low-density a-InGaZnO4 (ρ = 4.75 g/cm³), O atom (bonded to 2 In, 1 Ga and 1 Zn; 2.68 Å from the defect) at an O vacancy (charge 0; the missing O was bonded to 1 In, 1 Ga and 2 Zn; nearest metals Zn at 2.1 Å, Ga at 2.2 Å, In at 2.3 Å, Zn at 2.4 Å and Zn at 3.0 Å) | LAK on r²SCAN geometries (remark: such values missed their lab check; a learned potential made the glass) | ¹⁷O quadrupolar coupling constant C_Q 3.35 MHz